TiMoAl$_{2}$ (space group Imm2)
functional: r2SCAN+SOC
E$_{f}$: -0.30 eV/atom

Sr$_{3}$V$_{2}$O$_{5}$H$_{2}$ (space group Immm)
functional: LDA
remark: not the ground state; doubtful: it includes the strain energy of another functional's geometry
E$_{f}$: -2.55 eV/atom

CdHg$_{6}$SeS$_{6}$ (space group Imm2)
functional: PET-OMat-S+D3(BJ) (machine-learned potential)
E$_{f}$: -0.25 eV/atom

La$_{2}$CoRh$_{3}$Pt$_{6}$ (space group C2/m)
functional: SevenNet-0 (machine-learned potential)
remark: not the ground state
E$_{f}$: -0.57 eV/atom